First-principles data

At the evGW0@PBEsol level, InNbF6 [Fm-3m] shows a computed E<sub>g</sub>^dir of 8.128 eV.
At the DFT-r2SCAN level, trigonal CdO<sub>3</sub>Zn<sub>2</sub> [P31m] shows a computed E<sub>g</sub>^dir of 0.637 eV.
At the GLLB-SC level, monoclinic Mg<sub>6</sub>S<sub>4</sub>SeTe [Cm] shows a computed E<sub>g</sub>^dir of 5.431 eV.
At the evGW0@r2SCAN level, tetragonal sodium cadmium orthophosphate (NaCdPO<sub>4</sub>) [I-4] shows a computed E<sub>g</sub>^dir of 6.905 eV.
At the GW (G0W0@r2SCAN) level, Pb2Hg3Te5 [I-4m2] (on the lattice of Cd2Hg3Te5) shows a computed E<sub>g</sub>^dir of 1.142 eV.
At the r2SCAN0 level, rhombohedral As<sub>2</sub>BrCa<sub>4</sub>I [R-3m] (+1.5% shear strain between [11-20] and [1-100]) shows a computed E<sub>g</sub>^dir of 3.309 eV.
At the DFT-r2SCAN level, monoclinic AlAs<sub>3</sub>Ga<sub>3</sub>Sb [Pm] shows a computed E<sub>g</sub>^dir of 0.581 eV.
At the GW (G0W0@r2SCAN) level, SrNa2SiSSe3 [Cm] shows a computed E<sub>g</sub>^dir of 4.038 eV.
At the DFT-PBEsol level, hexagonal trimagnesium dinitride (Mg<sub>3</sub>N<sub>2</sub>) [P6<sub>3</sub>/mmc] (-0.75% biaxial strain in the (0001) plane) shows a computed E<sub>g</sub>^dir of 1.350 eV. As measured, unstrained Mg3N2 (anti-bixbyite, Ia-3) has a band gap of 2.8 eV.
According to PBEsol+U, tetragonal NbO<sub>5</sub>V [P4/nmm] has a computed E<sub>g</sub>^dir of 1.817 eV.
According to DFT-HSE06, magnesium aluminium oxide spinel has a computed E<sub>g</sub>^dir of 7.198 eV.
According to DFT-HSE06, triclinic AsAuO<sub>4</sub>Pb [P-1] has a computed E<sub>g</sub>^dir of 3.289 eV.
According to DFT-r2SCAN, hexagonal AsBrTe [P6<sub>3</sub>mc] has a computed E<sub>g</sub>^dir of 1.249 eV.
At the DFT-HSE06 level, orthorhombic barium zinc oxide (BaZnO<sub>2</sub>) [Cmcm] (+3% biaxial strain in the (010) plane, other dimensions held) shows a computed E<sub>g</sub>^dir of 3.572 eV.
According to DFT-HSE06, monoclinic CuHg<sub>2</sub>InTe<sub>4</sub> [Cm] (+2.4% biaxial strain in the (010) plane) has a computed E<sub>g</sub>^dir of 0.172 eV.
At the HISS level, orthorhombic As<sub>4</sub>GaIn<sub>4</sub>P [Imm2] (-2.4% uniaxial strain along [010], other dimensions held) shows a computed E<sub>g</sub>^dir of 1.131 eV, a ΔE vs. the undeformed cell of 6.137 meV atom⁻¹ and a uniaxial tensile stress (negative in compression) of -3.196 GPa.
At the AM05 level, rhombohedral HgMgO<sub>2</sub> [R-3m] shows a computed E<sub>g</sub>^dir of 2.449 eV.
At the DD-r2SCANH level, trigonal MgO<sub>6</sub>SnTe [P312] shows a computed E<sub>g</sub>^dir of 5.635 eV.
At the TASK level, rhombohedral BrCa<sub>4</sub>HN<sub>2</sub> [R-3m] shows a computed E<sub>g</sub>^dir of 3.500 eV.
At the rev-vdW-DF2 level, 2H-tungsten(IV) sulfide [P6<sub>3</sub>/mmc] (+2% biaxial strain in the (0001) plane, other dimensions held) shows a computed E<sub>g</sub>^dir of 1.561 eV. As measured, unstrained WS2 (P63/mmc) has a smallest direct gap of 1.98 eV (300 K, A exciton transition energy, exciton binding not added).
According to WC, tetragonal C<sub>2</sub>SiTi [P-4m2] (at 1.5 GPa) has a computed E<sub>g</sub>^dir of 0.359 eV.
At the AM05 level, monoclinic BeCd<sub>4</sub>Se<sub>6</sub>Zn [Cm] shows a computed E<sub>g</sub>^dir of 0.991 eV.
At the DFT-HSE06 level, trigonal AlGa<sub>3</sub>P<sub>4</sub> [P3m1] (+1.8% shear strain between [0001] and [1-100]) shows a computed E<sub>g</sub>^dir of 2.276 eV, a ΔE vs. the undeformed cell of 0.924 meV atom⁻¹ and a shear stress σ<sub>s</sub> of 0.804 GPa.
According to DFT-HSE06, InAl3As4 [P-43m] (-0.8% uniaxial strain along [001]) has a computed E<sub>g</sub>^dir of 2.163 eV.